Simulation summary

gaseous NiMe2(tmeda), name: dimethyl(tetramethylethylenediamine)nickel by G0W0@ωB97X-D3(BJ)//ωB97X-D3(BJ) (remark: not checked against measurements) => vertical ionization energy from occupied level 13 (counted from the HOMO, degenerate levels as one) 13.4 eV, vertical ionization energy from occupied level 14 (counted from the HOMO, degenerate levels as one) 13.7 eV, vertical ionization energy from occupied level 15 (counted from the HOMO, degenerate levels as one) 14.0 eV, vertical ionization energy from occupied level 16 (counted from the HOMO, degenerate levels as one) 14.5 eV, vertical ionization energy from occupied level 17 (counted from the HOMO, degenerate levels as one) 14.8 eV, vertical ionization energy from occupied level 18 (counted from the HOMO, degenerate levels as one) 15.6 eV
gaseous WOI2, name: diiodooxotungsten by G0W0@ωB97X-D3(BJ)//ωB97X-D3(BJ) (remark: not checked against measurements) => vertical ionization energy from occupied level 13 (counted from the HOMO, degenerate levels as one) 13.9 eV, vertical ionization energy from occupied level 14 (counted from the HOMO, degenerate levels as one) 14.1 eV, vertical ionization energy from occupied level 15 (counted from the HOMO, degenerate levels as one) 21.3 eV, vertical ionization energy from occupied level 16 (counted from the HOMO, degenerate levels as one) 28.8 eV